Calculated properties

According to optB88-vdW, ZrAuAl2 in P4/mmm has a volume per atom of 17.8 Å^3/atom.

At the HSE06 level, FeCoPt2 in P4/mmm shows a volume per atom of 14.0 Å^3/atom.

At the PBEsol level, Na2ThP2 in P-3m1 (+3% uniaxial strain along [0001]) shows a volume per atom of 24.5 Å^3/atom.

According to optB88-vdW, Ti3Mo2 in R-3m has a volume per atom of 16.2 Å^3/atom.

At the PBEsol level, TlInZnSiTe4 in I222 shows a volume per atom of 28.6 Å^3/atom.

At the r2SCAN level, In2GaAl2P5 in I-4m2 shows a volume per atom of 22.4 Å^3/atom.

According to r2SCAN, ZrTiMoN3 in Imm2 has a volume per atom of 10.5 Å^3/atom.

According to HSE06, AuBiS2 in R-3m (-0.75% biaxial strain parallel to (0001)) has a volume per atom of 28.4 Å^3/atom.

According to HSE06+D3(BJ), Na2PtIBr5 in P1 has a volume per atom of 27.6 Å^3/atom.

At the HSE06 level, KZn2BO3Cl2 in R32 shows a volume per atom of 21.2 Å^3/atom.

At the PBEsol level, MnFeAs4 in P2/m shows a volume per atom of 15.0 Å^3/atom.

At the HSE06 level, Fr2MoCuI6 in Fm-3m (remark: not the ground state) shows a volume per atom of 38.8 Å^3/atom.

At the HSE06 level, Ga4PAsSb2 in R3m (at p = 4.5 GPa) shows a volume per atom of 23.7 Å^3/atom.

According to r2SCAN, BaLuO6Br in P312 has a volume per atom of 15.7 Å^3/atom.

At the HISS level, Cd2Ge2AsP3 in C2 shows a volume per atom of 22.7 Å^3/atom.

According to N12-SX, Ca2AuSb in I4/mmm has a volume per atom of 26.1 Å^3/atom.